Calculations on Sn substituting for Mo at the (112)[1-10] symmetric tilt grain boundary in C11b MoSi2 (one solute atom per 0.82 nm²) with PBEsol (remark: not checked against measurements) yield an energy of the solute at its most stable segregation site minus that on a substitutional site in bulk MoSi2 of -2.73 eV. Calculations on hydroxylated α-Al2O3(0001) (15.3 bridging OH per nm²) with adsorbed BI3 (associative (non-dissociative) adsorption at 0.73 nm⁻²) with r2SCAN+rVV10 (remark: a bond of the surface opens) yield an E_def(surface) of 4.16 eV, an E_def(adsorbate) of 2.92 eV, an E_int between the deformed adsorbate and surface of -8.81 eV, a change in nonlocal dispersion energy on adsorption of -0.52 eV, an adsorption ΔZPE of 0.03 eV and a highest harmonic ν̃ of the adsorbate of 1271 1/cm. Calculations on a pair made of a N-for-C substitution and a vacant C site in 4H-CSi (4H structure, net charge +1, on one carbon site having 4 silicon atoms 1.89 Å away and another having 4 between 1.88 and 1.90 Å away) with r2SCAN (remark: such values missed their lab check) yield a C 1s ΔBE (initial state, defective minus perfect crystal, 2-atom average at 2.5 Å from the defect center) of 0.95 eV, an initial-state chemical shift of the carbon 1s binding energy, referenced to the perfect host, for the atom with the 3rd highest value among 3 distinct kinds located 4.0 Å from the centre of the defect of 0.38 eV, an initial-state C 1s core-level binding energy shift relative to the pristine crystal for an atom 4.0 Å from the defect center (2nd highest value among 3 inequivalent site types at that distance) of 0.49 eV, an average C 1s BE shift vs. the defect-free crystal in the initial-state approximation (2 atoms 4.0 Å from the defect centre, highest-valued of 3 groups at this distance) of 0.72 eV and a C 1s ΔBE (initial state, defective minus perfect crystal, 2-atom average at 4.4 Å from the defect center) of 0.43 eV. Calculations on P diffusion along the Σ5 (210)[001] symmetric tilt grain boundary in fcc Cu with RPBE (remark: the same calculation in r2SCAN missed its lab check) yield a ΔE_seg (reference: most stable solute site in bulk Cu, negative = segregation favored) of -0.79 eV. Calculations on a Si dangling bond (backed by three Si, a centre of the Pb family) near the interface of SiO2/Si(001) interface (0.9 Å into the Si from interface 1, total charge +1, reaction: Si-H + H on an anion → bare Si + H2) with HISS (remark: one path at one site in one model; the H2 is bound to the site; may include a change elsewhere in the stack; the reactants have a lower arrangement; the same calculation in HSE06 missed its lab check) yield an E_rel of the initial state (ref. neutral DB alone, H2(g) and one hole at the Si VB edge) of -0.57 eV. Calculations on the aqueous cleavage of the Si-H bond of Si-H at a corner of a ten-atom cage cut from silicon and capped with H, as on a (111) face (a cluster model of silicon) by water (associative route in pure H₂O, 3 explicit waters in addition to the reactants) with ωB97M-V/SMD//B3LYP-D4 (remark: this method missed its lab check) yield an electronic energy change on forming the reactant complex from the isolated reactants of -21.7 kJ/mol, a ΔE_elec of TS1 (Si–O formation, 2 H transfers) vs. separated reactants of 69.6 kJ/mol, an electronic energy ΔE of the addition intermediate referenced to the free reactants of 68.0 kJ/mol, an electronic energy of the second transition state relative to the separated reactants (Si-H breaks and 2 H transfers) of 110.2 kJ/mol and a ΔE_elec of the product complex vs. separated reactants of -45.3 kJ/mol. With HSE06 on r2SCAN geometries, we obtain for an O atom (neighbours Ga at 1.85 Å (which has 4 O), Ga at 1.86 Å (5 O), Ga at 2.11 Å (6 O); 2.23 Å from the defect) at an O vacancy (charge +1; the missing O was bonded to 4 Ga; nearest metals Ga at 1.7 Å, Ga at 2.1 Å, Ga at 2.2 Å, Ga at 2.3 Å and Ga at 3.3 Å) in a-Ga2O3 (remark: a learned potential made the glass; this form is never the stable one in HSE06) a l = 0 component of the spin population in the atom's PAW augmentation sphere of 0.008 electrons and a p-orbital spin population in the atom's PAW sphere of 0.052 electrons. With RPBE at r2SCAN's lattice, we obtain for a pair made of a C-for-Si substitution and a Ti-for-Si substitution in beta-N4Si3 (P6_3/m) (charge -2, C1 symmetry, local vibrational mode: the highest of 2 found about its light atoms, mainly a stretch of N-C) (remark: the ground state's spin is unsure; the defect has a further local mode, which wasn't calculated; further local modes may be missing) an ω_harm of 1197 1/cm. With r2SCAN, we obtain for a Zn atom (bonded to 4 O; 2.98 Å from the defect) at an O vacancy holding two H (charge +2; as one H on metal and a hydroxyl; the missing O was bonded to 2 In and 1 Zn; nearest metals In at 2.0 Å, Zn at 2.5 Å, Zn at 2.8 Å, Zn at 3.7 Å and Ga at 4.0 Å) in amorphous InGaZnO4 of low density (4.75 g/cm³) (remark: such values missed their lab check; a learned potential made the glass; includes a lasting rearrangement of the glass) a ⁶⁷Zn NMR quadrupolar coupling parameter C_Q of 20.0 MHz and a η_Q of 0.42. Calculations on the reactant complex of the gas-phase reaction HfCl4 + Si(OH)(OSiH3)3 → Hf(OSi(OSiH3)3)Cl3 + HCl (singlet; second reactant: a molecular model of a lone silanol; surface modeled: silica) with r2SCAN-D4//ωB97X-D3(BJ) (remark: not checked against measurements) yield a H(298 K) − ΣH(free reactants, 298 K) of -73.8 kJ/mol. With ωB97X-D3(BJ), we obtain for the gas-phase oxidative addition RhCp(CO) + CH3OH → RhH(CH3O)Cp(CO) a 298 K reaction entropy at 1 bar of -169.9 J/(mol K) and a reaction zero-point energy change ΔE_ZPE of 1.5 kJ/mol. Calculations on the Be–Ba pair (neutral atoms, isolated) (collision: head-on, energy: CM frame, electronic state: lowest found) with scalar-relativistic PBE0 (remark: not checked against measurements) yield a minimum interatomic separation R_min in a collision at 1000 eV of 0.3844 Å and a minimum interatomic separation R_min in a collision at 3000 eV of 0.2386 Å. Calculations on a Si dangling bond (backed by two N and one O) near the interface of Si4O5N2 on Si(001) (1.9 Å into the amorphous Si4O5N2 from interface 1, total charge 0, reaction: Si-H + HF → Si-F + H2) with HSE06 (remark: one path at one site in one model; not checked against measurements) yield a ΔE_IS relative to a lone neutral passivated DB and HF gas of -0.24 eV, a transition-state energy E_TS referenced to the isolated neutral passivated dangling bond and HF(g) of 1.51 eV, a product-state energy referenced to the isolated neutral passivated defect and gaseous HF of -1.17 eV and a ΔE of reaction, isolated reactants to isolated products of -1.17 eV. With r2SCAN+rVV10, we obtain for rutile TiO2 with 1 Ga for Ti and 1 interstitial H in 16 formula units (lowest arrangement found, stress-free, space group P1, the ideal rutile cell's axes a ≤ b) (remark: not checked against measurements; the rutile cell can't hold a distortion that may lower it; undoped rutile TiO2 comes out much too soft; includes local shifts around the defects) an average polar displacement of Ti along a of 0.005 Å, an average polar displacement of Ti along b of 0.011 Å and a mean Ti polar displacement ⟨u_c⟩ of 0.009 Å. With r2SCAN+rVV10, we obtain for a surface O atom (bonded to H and Si, and to Zr of the adsorbate; 0.3 Å below the adsorbate-free surface's top heavy atom) beside intact adsorbed ZrCl4 on α-cristobalite SiO2(101) with 4.9 Q³ silanols/nm² (coverage 0.61 × 10¹⁴ cm⁻²) an O-H bond distance of 0.97 Å, an O-Si bond distance of 1.66 Å and an oxygen–zirconium bond distance to the adsorbate of 2.52 Å. Calculations on atomic C on Mo(321) with rev-vdW-DF2 (remark: this method missed its lab check) yield a formation energy relative to CH4(g) and H2(g) of 0.99 eV.